We ran DFT-r2SCAN on Fe$_{3}$Ga$_{4}$(11$\bar{1}$) surface (C2/m) (terminated by a half layer of Fe over FeGa) and found that its directionally averaged tensile surface stress is 0.8 N/m.

We ran DFT-r2SCAN on scandium monosulfide(10$\bar{1}$0) surface (P6$_{3}$/mmc) (terminated by S (out of Sc$_{2}$S) over 2 Sc (out of Sc$_{2}$S) and 2 S) and found that its directionally averaged tensile surface stress is 0.9 N/m.

When the (112) surface of TiMnPd6 (P4/mmm) (ending in TiMnPd6 over TiMnPd6) is calculated with DFT-r2SCAN, the directionally averaged tensile surface stress is 1.3 N/m.

We ran DFT-r2SCAN on the (001) surface of Na2CrO4·4H2O (P21/c) (ending in half a plane of Na over H, O, O, H, NaOH, O2H2, OH, H, H, 2 O, Cr, Cr, 2 O, H, H, OH, O2H2, NaOH, H, O, O, H, 2 Na and H) and found that its directionally averaged tensile surface stress is 0.3 N/m.

We ran DFT-r2SCAN on Ce$_{2}$Mo$_{2}$C$_{3}$(31$\bar{1}$) surface (C2/m) (terminated by Mo over Ce$_{2}$C$_{3}$) and found that its directionally averaged tensile surface stress is 1.5 N/m.

When TiGeSi(010) surface (C2/c) (terminated by Ge over Ti) is calculated with DFT-r2SCAN, the directionally averaged tensile surface stress is 1.4 N/m.

When the (10-11) surface of D019 MoRh3 (P63/mmc) (ending in MoRh over 2 Rh) is calculated with DFT-r2SCAN, the directionally averaged tensile surface stress is 2.8 N/m.

When BaPt$_{2}$Sn$_{2}$(100) surface (P2$_{1}$/m) (terminated by Sn over Pt) is calculated with DFT-r2SCAN, the directionally averaged tensile surface stress is 1.5 N/m.

When the (1 0 1) face of tetragonal Sc3AgN (I4/mcm) (terminated by a half layer of ScAg over Sc) is calculated with DFT-r2SCAN, the directionally averaged tensile surface stress is 0.8 N/m.

We ran DFT-r2SCAN on zinc diselenite(11$\bar{1}$) surface (C2/c) (terminated by O over Se) and found that its directionally averaged tensile surface stress is 0.4 N/m.

We ran DFT-r2SCAN on barium tellurite(001) surface (P2$_{1}$/m) (terminated by O over Te) and found that its directionally averaged tensile surface stress is 0.8 N/m.

We ran DFT-r2SCAN on Ti$_{2}$AlN(10$\bar{1}$1) surface (R$\bar{3}$m) (terminated by a half layer of Al over Ti) and found that its directionally averaged tensile surface stress is 1.2 N/m.

When hcp rhenium(0001) surface (terminated by Re over Re) is calculated with DFT-r2SCAN, the directionally averaged tensile surface stress is 2.9 N/m.

When LuCoC(103) surface (P4$_{2}$/mmc) (terminated by a half layer of Co over Lu) is calculated with DFT-r2SCAN, the directionally averaged tensile surface stress is 0.7 N/m.

When LaMnCoSi$_{2}$(001) surface (I$\bar{4}$m2) (terminated by a half layer of La over Si) is calculated with DFT-r2SCAN, the directionally averaged tensile surface stress is 0.8 N/m.

We ran DFT-r2SCAN on body-centered cubic gold(100) surface (terminated by a half layer of Au over Au) and found that its directionally averaged tensile surface stress is 1.2 N/m.